{"formula": "Mg2Sc3AlO8", "sg": "R-3m, #166", "xc": "rigid-ion Morse (force field)", "elastic constant C44 [GPa]": 69.07, "Poisson's ratio (Hill average)": 0.312, "longitudinal speed of sound in a polycrystal [km/s]": 8.696, "transverse speed of sound in a polycrystal [km/s]": 4.543, "elastic Debye temperature [K]": 672.1}
{"formula": "Cs4Ge2Cl4IBr3", "sg": "Amm2", "xc": "MACE-MPA-0 (machine-learned potential)", "lowest optical phonon at the zone centre (negative if imaginary) [cm⁻¹]": -132.3}
{"formula": "LiLuF4 (lithium lutetium fluoride)", "sg": "P2/c, #13", "xc": "PBEsol", "mean electron mass [m_e]": 0.66}
{"formula": "ZrGeO4 (zirconium germanate)", "sg": "P4/nbm, #125", "case": "-1% (001) biaxial strain", "xc": "r2SCAN", "remark": "doubtful", "hole mass (harmonic mean over directions) [m_e]": 2.068}
{"formula": "TaNbVN3", "sg": "P3m1, #156", "case": "+1.5% (0001) biaxial strain", "xc": "PBEsol", "volume [Å³/atom]": 10}
{"formula": "PdPtNi4B2", "sg": "Amm2, #38", "case": "+1.6% biaxial (001) strain at constant perpendicular cell length", "xc": "OFR2", "calculated band gap [eV]": 0.0}
{"formula": "YPt2P2", "sg": "P4/nmm, #129", "xc": "rMS-RPBEl", "volume [Å³/atom]": 17}
{"formula": "Cs2AuBi", "sg": "Cmcm", "xc": "HSE06", "calculated band gap [eV]": 1.5}
{"formula": "MoTlOCl4", "sg": "C2, #5", "case": "ε = +3% along [001], all other strain components zero", "xc": "r²SCAN+rVV10", "mean distance to the nearest neighbour [Å]": 2.297, "shortest distance from O to its first shell of neighbours [Å]": 1.695, "longest distance from O to its first shell of neighbours [Å]": 1.695}
{"formula": "Ga2In2B2AsSb5", "sg": "Pmm2", "case": "at 4.5 GPa", "xc": "r2SCAN", "lattice constant a [Å]": 4.037, "lattice constant b [Å]": 12.18, "lattice constant c [Å]": 5.909, "density [g/cm³]": 6.141, "mean distance to the nearest neighbour [Å]": 2.378, "shortest distance from Ga to its first shell of neighbours [Å]": 2.388}
{"formula": "RaCd2P2", "sg": "P-3m1, #164", "xc": "r²SCAN+rVV10", "remark": "doubtful: it includes the strain energy of another functional's geometry", "energy of formation [eV/atom]": -0.7}
{"formula": "Ti2Cu3", "sg": "P4/nmm, #129", "case": "+2.4% (001) biaxial strain", "xc": "HSE06", "calculated band gap [eV]": 0.0}
{"formula": "Ti3WAl2", "sg": "P4/mmm, #123", "xc": "HSE06", "calculated band gap [eV]": 0.0}
{"formula": "AmOBr (americium oxybromide)", "case": "freestanding sheet", "xc": "r2SCAN", "remark": "doubtful; without LO-TO splitting", "top optical phonon [cm-1]": 452}
{"formula": "SrZrTeO6", "sg": "P312, #149", "xc": "WC", "volume [Å³/atom]": 15}
{"formula": "SnPt2S3Se3", "sg": "P3m1, #156", "case": "-1.6% (0001) biaxial strain", "xc": "LDA", "calculated smallest direct gap [eV]": 0.867}
{"formula": "CuS", "sg": "C2/c", "xc": "LDA", "density of states within about 0.4 eV of the Fermi level [states/eV per atom]": 0.380}
{"formula": "MnRh2Cu6", "sg": "C2/m", "xc": "r2SCAN", "energy of formation [eV/atom]": -0.1}
{"formula": "VS3", "sg": "P-1", "case": "+1.5% shear strain between [100] and [010]", "xc": "r²SCAN+D3(BJ)", "largest spin moment on one atom [μB]": 1.127, "energy relative to the unstrained cell [meV/atom]": 0.400, "shear stress [GPa]": 0.486}
{"formula": "La2SiO5 (lanthanum oxyorthosilicate)", "sg": "C2/c, #15", "case": "+3% (001) biaxial strain", "xc": "PET-OMat-S (machine-learned potential)", "energy relative to the unstrained cell [meV/atom]": 13.94, "mean in-plane stress, positive in tension [GPa]": 4.468}
{"formula": "Fe2Co3PtNi2", "sg": "Pmm2, #25", "xc": "EAM (force field)", "lowest optical phonon at the zone centre (negative if imaginary) [cm⁻¹]": 88.10}
{"formula": "K2InBiI6", "sg": "R3, #146", "xc": "PET-MAD-S 1.6 (machine-learned potential)", "energy of formation [eV/atom]": -1.1}
{"formula": "ordered Zn0.8Hg0.2O", "sg": "I4/m, #87", "xc": "PBEsol", "energy of formation [eV/atom]": -1.1}
{"formula": "Ir3CuAl3", "sg": "R3m, #160", "case": "-1.2% (10-10) biaxial strain", "xc": "PBEsol", "density of states within about 0.2 eV of the Fermi level [states/eV per atom]": 0.607, "energy relative to the unstrained cell [meV/atom]": 5.189, "mean in-plane stress, positive in tension [GPa]": -5.048}